Computed values

| formula | space group | system | method | energy of substitution [eV] |
|---|---|---|---|---|
| La3Pd2NiSn3 | P31m | Sb substituting for Sn, 1 in 9 | r²SCAN+rVV10 | -0.06 |
| PdCo2NiGe2 | P3m1 | Fe substituting for Ni, 1 in 6 | DFT-PBEsol | 0.66 |